r2SCAN+rVV10 predicts that Sc5As2Te (Pnma) has a mass density of 5.02 g/cc, a ΔE vs. competing phases of 89 meV per atom, a crystal binding energy relative to isolated atoms of 4.83 eV per atom and a DOS at the Fermi level of 0.68 per eV per atom.

r2SCAN meta-GGA gives an orthorhombic Zr4BN2(201) slab (Cmmm) an E_vac − EF of 3.37 eV.

r2SCAN meta-GGA gives an orthorhombic Ti4N3(201) slab (Cmmm) a surface energy of 1.69 J m⁻².

r2SCAN meta-GGA gives a cubic Sc2RhIn(100) slab (Fm-3m) a surface energy of 0.97 J m⁻².